Simulation summary

Within r²SCAN+rVV10, silicon carbide (111)B (F-43m) on Hf2N2S(0001) (P-3m1) is found to have a shortest distance across of 1.54 Å. Within r²SCAN+rVV10, cobalt(100) (Fm-3m) on barium carbonate (101) (Pnma) is found to have a shortest distance across of 2.12 Å and an interface dipole of 1.71 eV. Cu6Sn5(001) (C2/c) on zirconia(100) (P4_2/nmc) was studied in r²SCAN+rVV10, where its shortest distance across equals 2.03 Å and its interface dipole equals 1.44 eV. copper(111) (Fm-3m) on indium monosulfide (010) (Pnnm) was studied in r²SCAN+rVV10, where its shortest distance across equals 2.21 Å and its interface dipole equals -0.843 eV. Within r²SCAN+rVV10, Fm-3m CaS(100) on Fd-3m MgAl2O4(100) is found to have a shortest distance across of 2.16 Å. P42/mnm IrO2(110) on P6322 SrTa4O11(10-12) was studied in r²SCAN+rVV10, where its shortest distance across equals 1.89 Å. P42/mnm MoO2(100) on R-3m CdCN2(01-12), fit 2 was studied in r²SCAN+rVV10, where its shortest distance across equals 2.09 Å and its interface dipole equals 1.29 eV. tantalum hemicarbide (0001) (P-3m1) on V2Se9(110) (C2/c) was studied in r²SCAN+rVV10, where its shortest distance across equals 2.49 Å and its interface dipole equals -0.0644 eV. titanium nitride (100) (Fm-3m) on cadmium tin arsenide (100) (I-42d) was studied in r²SCAN+rVV10, where its shortest distance across equals 2.64 Å and its interface dipole equals -1.79 eV. Within r²SCAN+rVV10, palladium(100) (Fm-3m) on Mg3Nb6O11(01-12) (P-3m1) is found to have a shortest distance across of 2.12 Å and an interface dipole of 1.81 eV. Within r²SCAN+rVV10, aluminum(111) (Fm-3m) on potassium hexafluorosilicate (111) (Fm-3m) is found to have a shortest distance across of 3.38 Å and an interface dipole of 0.602 eV. Within r²SCAN+rVV10, Pm-3m FeNi3(100) on I4/mmm Ca4Bi2O(001) is found to have a shortest distance across of 2.84 Å and an interface dipole of 2.22 eV. Within r²SCAN+rVV10, pentatungsten trisilicide (110) (I4/mcm) on Ba2ZnSb2(010) (Ibam) is found to have a shortest distance across of 2.84 Å and an interface dipole of 2.20 eV. iridium(111) (Fm-3m) on germanium(111) (Fd-3m) was studied in r²SCAN+rVV10, where its shortest distance across equals 2.41 Å and its interface dipole equals 0.412 eV. gold(100) (Fm-3m) on SrMg2Sb2(10-11) (P-3m1), fit 4 was studied in r²SCAN+rVV10, where its shortest distance across equals 2.63 Å and its interface dipole equals 1.82 eV. Within r²SCAN+rVV10, ruthenium dioxide (101) (P4_2/mnm) on CaAgAs(10-10) (P-62m) is found to have a shortest distance across of 2.14 Å and an interface dipole of 1.42 eV.